## FeTiTaO6 (space group P42nm), (110) surface, ending in 3 O over Fe2Ti2Ta2O6, from the bulk band edges
hybrid DFT (HSE06) results
electron affinity: 4.97 eV

## Ge₃O₄ (space group Pbam), (010) surface, top layer Ge, then O and O, from the bulk band edges
DFT (r2SCAN) results
electron affinity: 3.40 eV

## LaYO₃ (space group Imma), (120) surface, top layer O, then LaYO, from the bulk band edges
DFT (r2SCAN) results
electron affinity: 0.52 eV

## La₁₀S₁₉ (space group P4₂/n), (001) surface, top layer 2 S, then S, from the bulk band edges
DFT (r2SCAN) results
electron affinity: 4.61 eV